Calculated properties

formula, space group, system, functional, remark, result
Nb2B3 (niobium boride), Cmcm, "substitutional zirconium impurity at the niobium site (7-fold site), 12.5% Zr", r²SCAN+SOC, -, density of states within about 0.4 eV of the Fermi level 0.271 states/eV per atom
Sc4Sb3Te, Cmmm, -, LDA, -, density of states within about 0.4 eV of the Fermi level 0.401 states/eV per atom
CaMg2Rh intermetallic, Cmcm, "neutral calcium vacancy, 32-atom cell", rev-vdW-DF2, -, density of states within about 0.4 eV of the Fermi level 0.477 states/eV per atom
Mg2Pt3Ga2 intermetallic, R-3m, "neutral carbon interstitial, 28-atom cell", PBEsol, -, density of states within about 0.4 eV of the Fermi level 0.294 states/eV per atom
LaFeCoB2 (lanthanum iron cobalt boride), I-4m2, "neutral iron vacancy, 25-atom cell", HSE06, -, density of states within about 0.4 eV of the Fermi level 0.356 states/eV per atom
L12 VPd3, -, "substitutional zirconium impurity at the vanadium site, 1 in 8", HSEsol, "not the ground state; doubtful: the run may have ended in a false, metastable or unconverged electronic or spin state", density of states within about 0.4 eV of the Fermi level 0.431 states/eV per atom; spin polarisation near the Fermi level 48.86 %; net spin moment of the cell 11.79 μB; largest spin moment on one atom 1.984 μB
CoPt2Al, P4/mmm, "Pb substituting for Al, 1 in 8", PBEsol, -, density of states within about 0.4 eV of the Fermi level 1.027 states/eV per atom; spin polarisation near the Fermi level -59.43 %; net spin moment of the cell 13.94 μB; largest spin moment on one atom 1.527 μB
La2Pd4InGe3, P-4m2, "neutral Ge vacancy (4-fold site), 30-atom cell", PBEsol, -, density of states within about 0.4 eV of the Fermi level 0.666 states/eV per atom
B2 uranium arsenide, -, "neutral arsenic vacancy, 32-atom cell", LDA, -, density of states within about 0.4 eV of the Fermi level 2.685 states/eV per atom; spin polarisation near the Fermi level 69.99 %; net spin moment of the cell 41.25 μB; largest spin moment on one atom 2.136 μB
Pt2Sn3 intermetallic, P63/mmc, "substitutional rhodium impurity at the tin site (6-fold site), 16.7% Rh", r²SCAN+SOC, -, density of states within about 0.4 eV of the Fermi level 0.464 states/eV per atom
Pd3In7 intermetallic, Im-3m, "substitutional cadmium impurity at the indium site (4-fold site), 1 in 28", r2SCAN, doubtful, density of states within about 0.4 eV of the Fermi level 0.242 states/eV per atom
Ni2SSe3, C2/m, -, LDA, -, density of states within about 0.4 eV of the Fermi level 0.482 states/eV per atom